[r²SCAN, with independent particles] YZr2N3 (I4/mmm): film extinction coefficient at 365 nm = 0.57, Re(ñ) of the film at 365 nm = 1.92
[r²SCAN, with independent particles] hexagonal NaAg₂Zn₃ (P6/mmm, No. 191): film extinction coefficient at 365 nm = 2.74, Re(ñ) of the film at 365 nm = 1.03
[r²SCAN, with independent particles] orthorhombic Hf₃AlO (Cmcm, No. 63): film extinction coefficient at 365 nm = 2.30, Re(ñ) of the film at 365 nm = 2.51
[r²SCAN, with independent particles] orthorhombic Sc₂ZrN₃ (Immm, No. 71): film extinction coefficient at 365 nm = 0.67, Re(ñ) of the film at 365 nm = 2.62
[r²SCAN, with independent particles] Cu3Mn3Te8 (R-3m): film extinction coefficient at 365 nm = 1.48, Re(ñ) of the film at 365 nm = 1.95
[r²SCAN+rVV10, with independent particles] 1T-NbTe₂: film extinction coefficient at 365 nm = 1.66, Re(ñ) of the film at 365 nm = 3.22
[r²SCAN+U with the gap of HSE06, with independent particles] monoclinic MoO(PO₄) (Cc, No. 9): film extinction coefficient at 365 nm = 0.05, Re(ñ) of the film at 365 nm = 2.26
[r²SCAN, with independent particles] cubic Cu₄HgIn (F4̄3m, No. 216): film extinction coefficient at 365 nm = 2.73, Re(ñ) of the film at 365 nm = 1.27